## H3PO4-assisted Si(NH2)2(OH)-NHSiH3 + H2O reaction (aqueous Si–N cleavage, silicon nitride cluster model), extra explicit waters: 3, etchant: 1 M, mechanism: associative
ωB97M-V/C-PCM//B3LYP-D4 results
remark: this method missed its lab check; in ωB97M-V/SMD it lies below a neighboring minimum, so is no barrier from that side
Gibbs energy of the sixth transition state relative to the separated reactants (H transfer, 25 °C): 3.5 kJ/mol
Gibbs energy of the seventh transition state relative to the separated reactants (H transfer, 25 °C): 1.9 kJ/mol

## Si–N bond cleavage by aqueous NH2O⁻ in the silicon nitride cluster model SiF3-NHSiH3, extra explicit waters: 3, etchant: 1 M, mechanism: associative
DLPNO-CCSD(T)/CBS//B3LYP-D4 plus ωB97M-V/SMD solvation results
remark: this method missed its lab check; no saddle was found, so a constrained structure stands in for it
G(TS6, Si-N breaking) − G(separated reactants) at 25 °C: -66.1 kJ mol⁻¹